* zinc-blende SiC, substitutional scandium impurity at the carbon site (Sc_C): DD-RSH-CAM (remark: less sure for a partly filled d or f shell; this method missed its lab check) (3+/2+) triple donor level above the valence band 0.82 eV, (3+/2+) triple donor level below the conduction band 1.62 eV, (2+/1+) double donor level above the valence band 1.17 eV, (2+/1+) double donor level below the conduction band 1.27 eV
* beta-Si3N4, substitutional germanium impurity at the silicon site next to a nitrogen vacancy (Ge_Si–V_N), N site, CN = 3 (Si), d_avg = 1.73 Å, M = 0 μB (q = +1), 1 μB (q = 0), metastable at q = +1: r²SCAN (remark: this method missed its lab check) (1+/0) donor level above the valence band 1.93 eV, (1+/0) donor level below the conduction band 3.06 eV
* zinc-blende GaP, sodium at an interstitial site (Na_i): r2SCAN with HSE06 band edges + a hydrogenic model with r2SCAN's band mass (remark: a lower state may be missing) (1+/0) donor level above the valence band 2.23 eV, (1+/0) donor level below the conduction band 0.03 eV
* beta-Ga2O3 in C2/m, Pt on Ga's site, on the 4i site with 6 O neighbours at a mean 2.00 Å: G0W0 from r2SCAN + r2SCAN relaxation energies (remark: spin-orbit coupling matters here, and is left out; less sure for a partly filled d or f shell; the carriers may be the host's own; a charge may not be stable; the host's gap may be too narrow; not converged with the cell's size; not checked against measurements) (2+/1+) double donor level above the valence band 0.22 eV
* θ-Al2O3 in C2/m, #12, oxygen vacancy (V_O), charge-state-specific ground-state geometry: r²SCAN (remark: one charge would lose its carrier to a band; not checked against measurements) (0/1-) acceptor level above the valence band 5.63 eV, pressure coefficient of the (0/-1) transition level relative to the valence band maximum 19 meV/GPa, pressure coefficient of the (0/-1) transition level relative to the conduction band, as depth below the CBM 26 meV/GPa
* w-AlN, substitutional palladium impurity at the aluminum site (Pd_Al): r2SCAN with HSE06 band edges (remark: less sure for a partly filled d or f shell; an unsure finite-size correction; the host's gap may be too narrow) (2-/3-) triple acceptor level above the valence band 4.44 eV, (2-/3-) triple acceptor level below the conduction band 1.16 eV
* bromellite (BeO), substitutional tantalum impurity at the beryllium site (Ta_Be): r2SCAN with HSE06 band edges (remark: not converged with the cell's size; spin-orbit coupling matters here, and is left out; less sure for a partly filled d or f shell; a charge may not be stable; an unsure finite-size correction; the host's gap may be too narrow) (3-/4-) transition level above the valence band 9.41 eV, (3-/4-) transition level below the conduction band 0.15 eV
* free-standing puckered SnS ML with Cl at one S site: HSE06 (remark: such values missed their lab check) (1+/1-) transition level above the valence band 1.83 eV, (1+/1-) transition level below the conduction band 0.40 eV, Fermi-level position of the +1/-1 charge-state transition, with the vacuum level as zero -3.38 eV
* oxygen interstitial (O_i) in amorphous Ga-Zn oxide with Ga:Zn = 5:1, at a site where it rests at charge 0 as a peroxide ion, with O bonded to Ga at 1.90 Å, Ga at 2.23 Å, Zn at 2.36 Å, and O bonded to Ga at 1.96 Å, Ga at 2.08 Å: HSE06 (remark: a learned potential made the glass; not checked against measurements, and a related check on crystals missed; one site in one model) (0/2-) transition level above the valence band 1.81 eV
* zirconium adatom on a free-standing trigonal-prismatic (2H) WS2 monolayer: rev-vdW-DF2 (remark: such values missed their lab check) (2+/1+) double donor level above the valence band -0.04 eV, (2+/1+) double donor level below the conduction band 1.91 eV, Fermi-level position of the +2/+1 charge-state transition, with the vacuum level as zero -5.97 eV
* monoclinic HfO2 in P21/c, vacancy of Hf next to a vacancy of O, in its lowest form at each charge: DD-r2SCAN (remark: a doubtful electronic state; its two charges lie on unlike sites or axes; not checked against measurements) (2-/3-) triple acceptor level above the valence band 5.56 eV, pressure coefficient of the (-2/-3) transition level relative to the valence band maximum 23 meV/GPa, pressure coefficient of the (-2/-3) transition level relative to the conduction band, as depth below the CBM -15 meV/GPa
* bixbyite In2O3, sodium at an interstitial site (Na_i): r2SCAN with HSE06 band edges + a hydrogenic model with r2SCAN's band mass (remark: a lower state may be missing; the host's gap may be too narrow) (1+/0) donor level above the valence band 2.58 eV, (1+/0) donor level below the conduction band 0.03 eV
* ferroelectric orthorhombic ZrO2, substitutional rhodium impurity at the zirconium site (Rh_Zr): DD-RSH-CAM (remark: less sure for a partly filled d or f shell; the carriers may be the host's own; a charge may not be stable) (3+/2+) triple donor level above the valence band 0.46 eV, (3+/2+) triple donor level below the conduction band 6.01 eV
* zinc-blende SiGe in F-43m, #216, substitutional cobalt impurity at the silicon site (Co_Si), ordered alloy, ground-state structure in each charge state: r²SCAN (remark: not checked against measurements) (0/1-) acceptor level above the valence band 0.29 eV, pressure coefficient of the (0/-1) transition level relative to the valence band maximum 8 meV/GPa, pressure coefficient of the (0/-1) transition level relative to the conduction band, as depth below the CBM -25 meV/GPa
* alpha-Ge, substitutional arsenic next to substitutional phosphorus (As_Ge–P_Ge), charge-state-specific ground-state geometry: HSE06 (remark: the pair may not be bound) (1+/0) donor level above the valence band 0.35 eV, pressure coefficient of the (+1/0) transition level relative to the valence band maximum -7 meV/GPa, pressure coefficient of the (+1/0) transition level relative to the conduction band, as depth below the CBM 58 meV/GPa
* zinc-blende AlAs, substitutional palladium impurity at the aluminum site (Pd_Al): HSE06 (remark: less sure for a partly filled d or f shell) (1+/0) donor level above the valence band 0.50 eV, (1+/0) donor level below the conduction band 1.59 eV, (0/1-) acceptor level above the valence band 0.81 eV, (0/1-) acceptor level below the conduction band 1.28 eV, (1-/2-) double acceptor level above the valence band 1.71 eV, (1-/2-) double acceptor level below the conduction band 0.38 eV
* diamond cubic Si, substitutional vanadium, spin-polarized, total moment 1 μB at charge state 0 and 2 μB at charge state -1: r²SCAN (remark: the spin is unsure; this method missed its lab check) (0/1-) acceptor level above the valence band 0.10 eV, (0/1-) acceptor level below the conduction band 0.68 eV
* Si2ON2 in Cmc21, interstitial Cu: DD-RSH-CAM (remark: a lower state may be missing; the carriers may be the host's own; less sure for a partly filled d or f shell; a charge may not be stable; the host's gap may be too wide; this method missed its lab check) (3+/2+) triple donor level above the valence band 0.49 eV, (3+/2+) triple donor level below the conduction band 7.62 eV, (2+/1+) double donor level above the valence band 1.58 eV, (2+/1+) double donor level below the conduction band 6.53 eV
* GeSi3 in P-4m2, interstitial C, an ordered alloy: r2SCAN with HSE06 band edges (remark: a lower state may be missing; this method missed its lab check) (1+/0) donor level above the valence band 0.25 eV, (1+/0) donor level below the conduction band 0.67 eV
* hafnon (HfSiO4), tungsten at an interstitial site (W_i): HSE06 (remark: a lower state may be missing; spin-orbit coupling matters here, and is left out; less sure for a partly filled d or f shell; an unsure finite-size correction; the host's gap may be too narrow; this method missed its lab check) (6+/5+) transition level above the valence band 1.49 eV, (6+/5+) transition level below the conduction band 5.72 eV
* rutile GeO2 in P42/mnm, Ti on Ge's site: DD-RSH-CAM (remark: not converged with the cell's size; less sure for a partly filled d or f shell; the host's gap may be too wide; this method missed its lab check) (1+/0) donor level above the valence band 0.95 eV, (1+/0) donor level below the conduction band 4.29 eV
* N-on-Se substitutional defect in suspended monolayer 2H-WSe2 subjected to 4% equibiaxial tension: dielectric-dependent range-separated hybrid r2SCAN (remark: such values missed their lab check) (1+/0) donor level above the valence band 0.29 eV, (1+/0) donor level below the conduction band 1.66 eV, Fermi-level position of the +1/0 charge-state transition, with the vacuum level as zero -5.55 eV, (0/1-) acceptor level above the valence band 1.16 eV, (0/1-) acceptor level below the conduction band 0.79 eV, Fermi-level position of the 0/-1 charge-state transition, with the vacuum level as zero -4.69 eV
* CuAu-ordered GaAlAs2 in P-4m2, #115, substitutional sodium impurity at the gallium site (Na_Ga), atomically ordered alloy: r2SCAN with HSE06 band edges (1-/2-) double acceptor level above the valence band 0.58 eV, (1-/2-) double acceptor level below the conduction band 1.27 eV
* an extra Rh atom in amorphous HfSiO4, mean over cells' lowest sites: PBEsol on r2SCAN geometries (remark: not checked against measurements; a learned potential made the glass) (3+/2+) triple donor level above the valence band 0.86 eV, (2+/0) transition level above the valence band 1.92 eV, (0/1-) acceptor level above the valence band 2.34 eV